Simulation summary

We ran mBEEF on the (010) surface of In2HfSiO7 (space group Cm) (4.4 Å film) and found that its theoretical E_gap is 2.54 eV.
We ran HSE06 on RbGaSbH (11-20) (space group P3m1) (6.5 Å thick layer) and found that its theoretical E_gap is 1.66 eV.
We ran HSE06 on ZnAlGaSe2S2 (space group P222) and found that its theoretical E_gap is 2.81 eV.
When InSn3Bi (space group P21/m) is calculated with HSE12s+SOC, the theoretical E_gap is 0.00 eV.